Computed values

compound & case & functional & bond length from V to the ligand's phenolic O [Å] & bond length from V to the ligand's phenolic OH [Å] & V–O distance (terminal oxo) [Å] & V–OH bond length [Å] & min. V–water bond length [Å] & V–H2O bond length (max) [Å] \\
\hline
aqueous-phase [VO(C6H5O2)(OH)(H2O)2]+ & distorted octahedral, singlet, ligand bound by 1 phenolic O and 1 phenolic OH, protonated at coordinated phenolic O; ligand, in any protonation state: catecholate & B3LYP-D4/C-PCM with no outer waters & 1.812 & 2.363 & 1.568 & 1.795 & 2.076 & 2.112 \\